| Crystal | Space group | System | Method | Remark | Result |
|---|---|---|---|---|---|
| non-crystalline In–Ga–Zn oxide with [In]:[Ga]:[Zn] = 3:1:2 | - | 36 In atoms, pristine structure from quench run 3 | r2SCAN with semicore states | such values missed their lab check, which had only other elements; a learned potential made the glass | site-averaged absolute value of C_Q for ¹¹⁵In (all In sites) 211 MHz; mean absolute ¹¹⁵In C_Q of the 17 InO5 sites 227 MHz; mean absolute ¹¹⁵In C_Q of the 18 InO6 sites 200 MHz |
| HfZrO4 | Pc | H interstitial defect paired with a H interstitial defect, ferroelectric orthorhombic phase with alternating (001) planes of Hf and Zr, q = -2 | DFT (r2SCAN) | such values missed their lab check, which had only other elements | initial-state Zr 3d core-level shift ΔE_B with respect to the perfect crystal for the atom at 1.6 Å from the defect centre -0.38 eV; initial-state Zr 3d core-level shift ΔE_B with respect to the perfect crystal for the atom at 1.9 Å from the defect centre -0.08 eV |
| Mo(110) with adsorbed H2S and no other surface species or termination layer | - | intact molecule, surface coverage 0.89 nm^-2 | vdW-DF2 | at best metastable, as a reacted form is lower in r2SCAN+rVV10 | min. d(S–Mo), adsorbate S to surface Mo 2.57 Å |
| MoP | P-6m2 | WC-type phase, stretched in the [10-10] direction under uniaxial stress conditions | DFT (r2SCAN) | - | volumetric strain at a tensile strain of 15% 7.9 %; volumetric strain at a tensile strain of 17.5% 8.9 %; volumetric strain at a tensile strain of 18.4% 9.3 %; volumetric strain at a tensile strain of 20% 9.8 %; volumetric strain at a tensile strain of 22.5% 10.2 % |
| reaction 7/3 Al3Sc(s) + Al(C2H5)3(g) → 2 Al4C3(s) + 7/3 ScH2(s) + 31/6 H2(g) | - | - | RPBE//rev-vdW-DF2 | this method missed its lab check, putting depositions too far uphill | ΔE_rxn (electronic) 1.66 eV; ΔG_rxn (200 °C, each gas at 1 bar) -1.27 eV; ΔG_rxn (300 °C, each gas at 1 bar) -1.56 eV; ΔG_rxn (400 °C, each gas at 1 bar) -1.87 eV |
| polar orthorhombic (Pca21) HfO2 with Sr on 9.38% of the cation sites and compensating vacancies on 4.69% of the O sites | - | stress-free, one quasi-random Hf29Sr3O61 cell, single domain, axis 1 the long one and 3 along the polarization as counted from fluorite | hybrid DFT (HSE06) | not checked against measurements; the polar phase is strongly distorted; functionals disagree widely | piezoelectric constant e33 -1.77 C/m2 |
| the aqueous equilibrium [Pb(H2O)6]²⁺ + NH3 ⇌ [Pb(NH3)(H2O)5]²⁺ + H2O | - | - | LC-ωPBE-D3(BJ)/SMD//B3LYP-D4 with no outer waters | the same calculation in ωB97M-V/SMD missed its lab check; the method's mean absolute error on like measurements is 8.8 log units | log10 of the stability constant at 25 °C 4.3 |
| oxygen vacancy near the a-HfO2/a-InGaZnO4 interface | - | 6.7 Å into the amorphous InGaZnO4 from interface 2, total charge 0, reaction: the O vacancy + H2 → 2 H on its cations | RPBE | one path at one site in one model; may include a change elsewhere in the stack; not checked against measurements | energy at the top of the minimum-energy path relative to the unreacted neutral site and isolated H2 1.84 eV |
| Si(100)-(2×1), with one H on each dimer atom | - | band of the Si-Cl stretch of Cl bonded to Si (mixed with the Si-Si stretch of Si bonded to three Cl and Si; one mode per cell) at the reacting site after the step Si-H* + SiCl4 → Si-SiCl3* + HCl, 1.2 nm² cell | rev-vdW-DF2 | not checked against measurements; the product may have lower forms | IR band intensity per simulation cell (electric field along the surface normal) 15 km/mol |
| gaseous (CH3)2SiOSi(CH3)2OCH3 | - | - | ωB97M-V//ωB97X-D3(BJ) | not checked against measurements | adiabatic electron affinity EA_ad 1.21 eV |
| pristine Ru(0001) | - | bis(ethylcyclopentadienyl)ruthenium adsorbed on a full inhibitor layer of CF3COOH (bound by CF3COOH → C2O2F3* + ½ H2; 6.3 per nm²), in-plane cell area 1.57 nm², pressure of the gas 10 Pa | transition-state theory on optB88-vdW//r2SCAN+rVV10 | not checked against measurements; with estimated vibrations | log10(equilibrium coverage) of the molecularly adsorbed species at 250 °C, as a fraction of sites and with reactions neglected -4.8 |
| Cl substituting for Ru at the Σ3 (112)[1-10] symmetric tilt grain boundary in CsCl-type RuAl | - | substituting for Ru 1.3 Å from the boundary plane, one solute atom per 0.87 nm² | DFT (r2SCAN) | not checked against measurements; the host has moments that may be an artifact | ΔE_seg from a substitutional site in bulk RuAl (negative = attractive) -0.88 eV |
| OH-terminated amorphous Al2O3 (7.2 OH nm⁻²) | - | reaction O-H* + MoCl5 → O-MoCl4* + HCl at a full inhibitor layer of butylphosphonic acid (bound by BuPO3H2 + OH* → PC4H10O3* + H2O; 5.4 per nm²), 1.11 nm² of surface per supercell | optB88-vdW//r2SCAN+rVV10 | not checked against measurements; from a constrained structure, not a true saddle; one patch of a glass that a learned potential made; the reference layer relaxed to a lower form; the slab has a lower form | apparent barrier (transition state vs. separated reactants) 9.13 eV; activation barrier relative to the adsorbed state 9.82 eV; transition-state destabilization by the inhibitor (positive if raised), inhibited minus uninhibited surface at their respective best sites 10.35 eV |
| dissociative (e,2e) reaction of gas-phase C2H5Cl leading to neutral CH2ClCH2 and the H⁺ ion | - | parent molecule: chloroethane | r2SCAN-D4//ωB97X-D3(BJ) | - | thermochemical threshold at 0 K 17.67 eV |
| aqueous conversion of [Ru(C4H4O5)(H2O)4]⁺ (octahedral, doublet, ligand bound by 1 alcohol O and 1 carboxyl O, protonated at carboxyl O) to [Ru(C4H4O5)(H2O)3]⁺ (octahedral, doublet, ligand bound by 1 alcohol O and 2 carboxyl O, protonated at carboxyl O) | - | balanced by liquid water; ligand, in any protonation state: L-malate | r2SCAN-D4/SMD//B3LYP-D4 with no outer waters | not checked against measurements | standard Gibbs energy change (ΔG°, 25 °C) -1.5 kJ mol⁻¹ |
| an O vacancy near the interface of amorphous SiO2 on amorphous InGaZnO4 | - | 6.4 Å into the amorphous InGaZnO4 from interface 1 | HISS | one site in one model; one charge is only metastable; the glass itself may hold the carrier; a nearby site is lower; a lower state of another sort isn't counted; a lower structure may be missing; the same calculation in HSE06 missed its lab check | (+2/+1) charge transition level above the VBM of amorphous InGaZnO4 3.77 eV |